First-principles data

O-site N dopant in amorphous InGaZnO (In/Ga/Zn = 5/1/3), on a fourfold-coordinated O site with Zn (1.91, 1.98 Å) and In (2.16, 2.23 Å) neighbors in the defect-free host / DD-PBE0 (remark: a learned potential made the glass; not checked against measurements, and a related check on crystals missed; a single hole may be bound too weakly; one site in one model) / effective electron–electron correlation energy U -0.67 eV
second intermediate state on the reaction path for Si–Ge bond rupture by HF in water-solvated Si(GeH3)3-GeH3 (cluster model for SiGe), 3 further explicit waters, etchant at 1 mol/L, associative path; at this point: with the bond broken and a new group on the center / B3LYP-D4/C-PCM / Si–Ge(leaving group) distance 3.850 Å / length of the new Si-F bond 1.677 Å / ∠(new ligand–central atom–leaving group) 177 °
amorphous In2O3, O atom (bonded to 3 In; 3.85 Å from the defect) at interstitial H (charge +1; as a hydroxyl; nearest metals In at 2.5 Å, In at 2.6 Å, In at 2.7 Å, In at 2.8 Å and In at 3.0 Å) / DFT-r2SCAN (remark: such values missed their lab check; a learned potential made the glass; the sign means little, as η is near 1) / C_Q (e²qQ/h) of ¹⁷O 4.14 MHz / electric field gradient asymmetry parameter 0.93
a-InGaZnO4 model prepared by cooling at 3 K/ps, O atom (bonded to 1 In, 1 Ga and 2 Zn; 3.90 Å from the defect) at interstitial H (charge -1; as a hydroxyl; nearest metals In at 2.5 Å, In at 2.5 Å, In at 2.7 Å, Zn at 2.8 Å and Zn at 2.8 Å) / DFT-r2SCAN (remark: such values missed their lab check; a learned potential made the glass; it may ionize in a larger cell; metals trap two of the electrons, and in HSE06 such forms are almost never as stable as charge +1; includes a lasting rearrangement of the glass) / C_Q (e²qQ/h) of ¹⁷O 3.36 MHz / electric field gradient asymmetry parameter 0.56
perovskite-type SrTiO3 in which barium replaces 4 of the strontium atoms in 8 formula units, a single unstressed quasirandom cell of Cc symmetry, pseudocubic lattice parameters a ≤ b ≤ c / DFT (LDA) (remark: not checked against measurements; the cell is polar, so this may be a frozen ferroelectric's response; omits the quantum motion that keeps real SrTiO3 non-polar; includes local shifts around the defects) / ionic polarization calculated from formal charges 12.4 μC/cm2
Ru(0001) with 1 ML of H in fcc hollow sites, reaction HfCp(NMe2)3 → C11H22HfN3* + H* (by C-H scission; HfCp(NMe2)3 = (cyclopentadienyl)tris(dimethylamido)hafnium), 1.01 nm² supercell / r²SCAN+rVV10 (remark: not checked against measurements) / energy of the adsorbed products relative to the separated reactants, with surface annealing -0.19 eV
α-cristobalite SiO2(101) with 4.9 Q3 silanols (single Si-OH) per nm², reaction O-HfCl3* + MeNH2 → O-HfCl2(NHMe)* + HCl (co-reactant's ligand exchange; following O-H* + HfCl4 → O-HfCl3* + HCl; the grafted Hf is bonded to one O and one OH of the surface), 1.63 nm² surface cell / transition-state theory on r²SCAN+rVV10 (remark: this method missed its lab check on barriers; a lower path may exist; the products lie above the transition state; the saddle may be that of another motion) / log10 r (r in s⁻¹ per free site), from the gas phase at 1 Torr and 300 °C -2.8 / log10 r (r in s⁻¹ per free site), from the gas phase at 1 Torr and 400 °C -1.9 / lg(k/s⁻¹), adsorbed state → TS, at 100 °C -11.0 / lg(k/s⁻¹), adsorbed state → TS, at 200 °C -5.6 / lg(k/s⁻¹), adsorbed state → TS, at 300 °C -2.0 / lg(k/s⁻¹), adsorbed state → TS, at 400 °C 0.5
Hf-N bond-breaking reaction in wet etching of an oxidized hafnium nitride surface (modeled as the cluster Hf(OH)3-NHHf(OH)3) by aqueous H3PO4, 3 additional explicit waters, etchant concentration 1 mol/L, via initial coordination of the entering group to the metal / ωB97M-V/SMD//B3LYP-D4 (remark: this method missed its lab check; no saddle was found, so a constrained structure stands in for it; includes the metal's uptake of water; the metal may hold too few waters; forms with a further bridge, which can be much lower, were left out) / Gibbs energy of the Hf–N cleavage transition state (TS2) at 25 °C measured from the reactants at infinite separation -136.0 kJ/mol
the gas-phase dissociative electron attachment e⁻ + RhCp(PMe3) → Rh(PMe3)⁻ + Cp / r²SCAN-D4//ωB97X-D3(BJ) (remark: not checked against measurements; a ground state's spin is unsure) / thermochemical reaction threshold ΔE(0 K) 2.59 eV
Cu2O(100) model of the Cu native oxide, with 5.6 bridging OH sites per nm², reaction WCl5 → WCl4* + Cl* (with one of the surface's O pulled off it and onto the W, so that the unit has no bond to the surface), 1.43 nm² supercell / r²SCAN+rVV10 (remark: this method missed its lab check on barriers; a lower path may exist; a lower, reacted state exists; an electron probably moves on adsorption; includes a rearrangement of the surface) / activation barrier from the adsorbed state 0.44 eV
the gas-phase dissociative electron attachment e⁻ + Hf(NMe2)2(OH) → Hf(NMe2)(OH)⁻ + NMe2 / PBE0-D3(BJ)//ωB97X-D3(BJ) (remark: not checked against measurements) / thermochemical reaction threshold ΔE(0 K) 3.53 eV
vacant O site with NH introduced, located close to where amorphous SiO2 meets amorphous InGaZnO4 in model 2, at a depth of 2.3 Å in amorphous InGaZnO4 from interface 1 / HISS (remark: one site in one model; the passivant doesn't stay bonded at the defect; includes a wider rearrangement of the stack; the same calculation in HSE06 missed its lab check) / +2/0 trap level above the valence band edge of amorphous InGaZnO4 2.03 eV
Pca21-phase HfO2 with silicon on 6.25% of its cation sites and charge-uncompensated vacancies on 3.12% of its O sites, cell relaxed to zero stress, single Hf30Si2O62 SQS, all units switched together via the tetragonal structure / DFT-r2SCAN (remark: the same calculation in r2SCAN+rVV10 missed its lab check; the tetragonal structure is distorted; real films switch at far lower fields) / theoretical intrinsic coercivity from the steepest slope of the polarization-reversal path, forward 14.6 MV/cm / intrinsic coercive field from max. dE/dP along the path, backward switching 8.5 MV/cm
reaction Cu(iPr-amd)* + O* → Cu(CH3CH(CH3)NC(CH3)NC(CH3)CH3)* + OH* on Cu(111), iPr-amd: N,N'-diisopropylacetamidinate / rev-vdW-DF2 (remark: this method puts whole depositions too far uphill) / ΔE_rxn (species adsorbed separately) -0.63 eV
gaseous SnH2(SiH3)⁺, singlet, cation of: dihydrido(silyl)tin / ωB97X-D3(BJ) / zero-point energy 1.028 eV / harmonic frequency of the softest vibrational mode 27 cm⁻¹ / highest harmonic frequency 2329 cm⁻¹
uncovered amorphous HfO2 surface, etch step NF3(g) → 2 F (each on 1 Hf) + NF (on 1 O) (NF3 breaking its N-F bond), 1.19 nm² surface cell / RPBE//r²SCAN+rVV10 (remark: not checked against measurements; one patch of a glass that a learned potential made) / adsorption energy of the unreacted molecule (negative = exothermic) 0.15 eV / reaction energy referenced to the separated reactants -4.00 eV
pseudomorphic Ge on Si(001), Si atom (bonded to 2 Si at 2.35 Å and 2 Ge at 2.38 Å; 0.7 Å into the Si from the interface) in a stack / r²SCAN ΔSCF on HSE06 geometries (remark: atoms' shifts narrowly missed their lab check; one small model of the interface; the frozen core made Si's shifts 12% too large in test molecules) / silicon 2p binding energy minus its average over the interior of the Si layer 0.02 eV
crystalline SiGe (F-43m) containing 6.25 C_Ge impurities per hundred Ge sites (1.5×10²¹ cm⁻³), ordered alloy, neutral dopants in a periodic supercell, undoped r2SCAN lattice parameters / DFT-r2SCAN (remark: not checked against measurements) / ⟨Δa/a⟩ expected on full cell relaxation -1.341 % / lattice strain Δa/a0 normalised by the number of dopant atoms per unit volume -9.15 Å^3 / calculated bandgap shift caused solely by the dopants' lattice strain -0.062 eV
one added water molecule (whole or as two hydroxyls) in amorphous In-Ga oxide (In:Ga = 1:5), at a site beside a void where it rests at charge 0 as two hydroxyls, with O bonded to Ga at 1.89 Å, In at 2.20 Å, Ga at 2.26 Å, and O bonded to Ga at 1.93 Å, Ga at 1.94 Å, Fermi level at the conduction band minimum, against water vapour / DD-PBE0 (remark: a learned potential made the glass; not checked against measurements, and a related check on crystals missed; without dispersion; one site in one model) / energy required to form the defect in charge state 0 -0.82 eV
bare W(110) slab, reaction benzotriazole → C6H4N3* + H* (by C-H scission), 1.13 nm² supercell / r²SCAN+rVV10 (remark: this method missed its lab check on barriers) / activation barrier from the adsorbed state 0.69 eV / apparent barrier (transition state vs. separated reactants) -3.60 eV
reactant-complex minimum on the gas-phase potential energy surface for Al(CH3)3 + SiCl(OSiH3)3 → Al(CH3)2Cl + Si(CH3)(OSiH3)3, singlet; second reactant: a molecular model of a chloride; surface modeled: silica / ωB97X-D3(BJ) / Al–C separation for the bond that undergoes scission in the reaction 1.98 Å / Mayer bond order for the aluminum–carbon bond that undergoes cleavage in the reaction 1.03 / Si–Cl separation for the bond that undergoes scission in the reaction 2.04 Å / Mayer bond order for the silicon–chlorine bond that undergoes cleavage in the reaction 1.21 / r(Al–Cl) for the bond made in the reaction 4.93 Å / Mayer bond order of the new Al–Cl bond made by the reaction 0.00
elementary step hfac* + HCOOH* → H(hfac)* + HCOO* over Ir(111), Hhfac: hexafluoroacetylacetone (enol), hfac: hexafluoroacetylacetonate / harmonic transition-state theory on RPBE//rev-vdW-DF2 (remark: a lower minimum lies just before the saddle) / 200 °C forward rate constant per site at unit coverages, log10(k/s⁻¹) 13.0 / 300 °C forward rate constant per site at unit coverages, log10(k/s⁻¹) 13.1 / 400 °C forward rate constant per site at unit coverages, log10(k/s⁻¹) 13.1
V_O-2H complex in a-InGaO with In:Ga = 3:1 / HISS (remark: a learned potential made the glass; not checked against measurements) / standard deviation of the per-H reaction energy for H uptake by the vacancy from H2 gas across sites, charge state 0 when empty, 0 when filled, EF at the conduction band minimum 0.15 eV / standard deviation of the per-H reaction energy for H uptake by the vacancy from H2 gas across sites, charge state +2 when empty, 0 when filled, EF at the conduction band minimum 0.36 eV
zinc-blende GaSb, F at the Sb position, charge-neutral defect, F relaxed from the lattice site to an interstitial-like position next to a vacancy / r²SCAN + T-matrix and Boltzmann transport (remark: this method missed its lab check) / κ_lat(300 K) at a defect concentration of 1×10¹⁷ cm⁻³ 36.1 W/mK / lattice component of the thermal conductivity at 300 K with 1 × 10¹⁸ defects per cm³ 35.0 W/mK / κph (T = 300 K, n_def = 1 × 10¹⁹ cm⁻³) 27.6 W/mK / κL at 300 K with 1 × 10²⁰ defects/cm³ 12.5 W/mK / 300 K lattice thermal conductivity at a defect density of 1E21 cm-3 4.06 W/mK